First-principles data

- Li2Ag4P6O18·2H2O in P-1, No. 2: DFT-r2SCAN shortest H–O bond length 0.98 Å, shortest P–O bond length 1.48 Å, shortest Li–O bond length 1.91 Å, shortest Ag–O bond length 2.31 Å
- SrYAu2Ga4 in Amm2, No. 38: DFT-r2SCAN gallium 4p occupation number per atom 2.4, barycentre of the filled part of the Ga 4p band referenced to the Fermi energy -3.11 eV
- Sc5RuIr4 in P4/mmm, No. 123: DFT-r2SCAN L* (CIELAB colour) 76, a* value 6, b* coordinate in CIELAB colour space 19, colour coordinate C* (CIELAB) 21
- Cs2LiPuCl6 in Fm-3m, No. 225: r²SCAN+U energy separation between the spin-up and spin-down valence band maxima 1.70 eV, CBM offset between the two spin channels 1.68 eV
- C18H10CuN4O4 in P-1, No. 2: r²SCAN+rVV10 volume per atom 10 Å³ per atom
- Sr2PdPt4Si3 in P-4m2, No. 115: DFT-r2SCAN 400–700 nm absorption cross section per volume of a sphere in water in the small-particle limit 24 μm²/μm³, 700–1350 nm absorption cross section per volume of a sphere in water in the small-particle limit 6.3 μm²/μm³
- rock-salt YbSe: DFT-HSE06 calculated band gap 0.8 eV; vs experiment: optical gap 1.5 eV (optical absorption)
- Fr2KH3 in Immm, No. 71: r²SCAN+rVV10 shifted to the HSE06 gap n (E ∥ a, λ = 589 nm) 1.83, refractive index n along [010] at λ = 589 nm 1.84, refractive index nc at 589 nm 1.83
- YZr3Al8 in R3m, No. 160: DFT-r2SCAN volume per atom 18 Å³ per atom
- CsTlCoCl6 in C2, No. 5: r²SCAN+U+rVV10 shifted to the HSE06 gap threshold energy for direct absorption of 1 per micrometer 3.64 eV, calculated absorption onset relative to the band gap 0.24 eV, threshold energy for direct absorption of 10 per micrometer 4.16 eV, direct-transition absorption coefficient α(589 nm) 0.00 per μm, ideal solar cell efficiency η (thickness L = 0.5 μm, direct absorption) 0.8 %
- In11Sb3O24 in P1, No. 1: r²SCAN shifted to the HSE06 gap calculated absorption onset relative to the band gap 0.51 eV, threshold energy for direct absorption of 10 per micrometer 4.08 eV, direct-transition absorption coefficient α(589 nm) 0.00 per μm, ideal solar cell efficiency η (thickness L = 0.5 μm, direct absorption) 4.0 %
- TiMoRh6 in P4/mmm, No. 123: DFT-r2SCAN 400–700 nm absorption cross section per volume of a sphere in water in the small-particle limit 5.7 μm²/μm³, 700–1350 nm absorption cross section per volume of a sphere in water in the small-particle limit 2.1 μm²/μm³